DFT results

Within transition-state theory on ωB97M-V//r2SCAN+rVV10, the reaction OH* + nPrCOOH → C4H7O2* + H2O (nPrCOOH = butanoic acid) on methylated amorphous SiO₂ as a model for SiOCH, with 2.8 Si–CH₃ nm⁻² and 1.4 OH nm⁻² (at a gas pressure of 10 Pa, in a 1.45 nm² simulation cell) (remark: r2SCAN+rVV10 missed its lab check on sticking probabilities; one patch of a glass that a learned potential made; the slab may have a lower form) is found to have an activation energy of the reaction from the adsorbed state, from the local Arrhenius slope at 250 °C of 0.82 eV, a base-10 logarithm of the unimolecular rate constant from the adsorbed state in s⁻¹ at 250 °C of 4.2, a common logarithm of the rate coefficient for the reverse process (per second) at 250 °C of 7.5 and a decadic logarithm of the reaction probability per incident molecule at 250 °C of -5.4.